Relaxed structures from a DFT study of the ligand transfer Cl* + H(Me2amd) → Me2amd* + HCl (Me2amd = N,N'-dimethylacetamidinate), which hands Me2amd to a top Mg atom (originally bonded to 5 Cl) on MgCl2(10-14)

They can include metastable forms and reference structures, such as a clean host or a free molecule. Learned potentials proposed many of the starting structures, and made any amorphous part.

A slab (C4Cl48H10Mg24N2), relaxed in r2SCAN+rVV10 with the first 18 atoms held:
88
Lattice="13.0282 0 0 -5.1109 11.9838 0 0 0 27.5" pbc="T T F"
Cl 9.892 1.832 6.002
Cl 6.869 3.83 6.003
Cl 3.846 5.826 6.003
Cl 0.823 7.823 6.002
Cl -2.2 9.82 6
Cl 7.805 11.818 6
Cl 5.068 1.102 6.438
Cl 2.045 3.099 6.439
Cl -0.978 5.096 6.438
Cl 9.027 7.093 6.437
Cl 6.004 9.091 6.437
Cl 2.981 11.088 6.437
Mg 7.574 1.609 6.532
Mg 4.551 3.606 6.533
Mg 1.528 5.603 6.533
Mg -1.496 7.6 6.531
Mg 8.51 9.597 6.531
Mg 5.486 11.595 6.531
Mg 4.963 0.938 8.914
Mg 1.926 2.928 8.92
Mg -1.091 4.925 8.93
Mg 8.917 6.916 8.92
Mg 5.896 8.931 8.914
Mg 2.875 10.927 8.918
Cl 2.513 0.508 8.957
Cl 7.435 1.392 8.961
Cl -0.527 2.508 8.988
Cl 4.402 3.387 8.957
Cl 9.491 4.496 8.992
Cl 1.38 5.381 8.959
Cl 6.46 6.508 8.96
Cl -1.641 7.377 8.958
Cl 3.443 8.503 8.967
Cl 8.367 9.374 8.955
Cl 0.422 10.498 8.965
Cl 5.342 11.382 8.959
Cl 4.894 0.836 11.431
Cl 1.874 2.832 11.433
Cl 6.932 3.981 11.414
Cl 3.913 5.963 11.444
Cl 8.851 6.831 11.437
Cl 0.907 7.947 11.44
Cl 5.829 8.831 11.432
Cl -2.1 9.932 11.439
Cl 2.805 10.823 11.435
Cl 7.917 11.932 11.4
Mg 2.45 0.414 11.469
Mg -0.6 2.404 11.515
Mg 9.426 4.389 11.521
Cl -1.146 4.843 11.459
Mg 6.4 6.418 11.471
Mg 3.381 8.417 11.48
Mg 0.365 10.406 11.477
Cl 9.995 1.986 11.614
Mg 6.781 3.743 13.82
Mg 0.75 7.709 13.846
Mg 7.738 11.69 13.802
Mg 3.774 5.731 13.858
Mg -2.264 9.712 13.852
Cl 2.353 0.212 13.955
Cl -0.578 2.191 13.99
Cl 9.22 4.318 14.007
Cl 6.253 6.258 13.961
Cl 3.246 8.237 13.986
Cl 0.251 10.212 13.983
Cl 7.425 1.465 14.103
Mg 9.876 1.805 14.226
Cl 5.419 11.41 14.173
Cl 4.481 3.524 14.44
Cl 1.459 5.503 14.43
Cl -1.559 7.494 14.422
Cl 8.457 9.49 14.428
H 8.269 0.385 15.934
H 10.973 3.847 16.141
N 10.071 1.972 16.33
N 8.743 0.169 16.802
C 10.952 3.019 16.848
H 2.562 10.397 16.804
H -1.044 2.674 16.969
C 9.737 1.009 17.146
H 4.277 10.165 17.141
C 3.419 10.819 17.325
H 10.602 3.411 17.807
H 3.193 10.832 18.392
C 10.376 0.798 18.485
H 11.401 1.159 18.488
H 5.261 11.731 18.763
H 9.823 1.347 19.252
